DFT results

gaseous GeH3(OMe), name: methoxygermane
functional: ωB97M-V//ωB97X-D3(BJ)
remark: not checked against measurements
vertical ionization energy: 10.13 eV
adiabatic ionization energy: 9.52 eV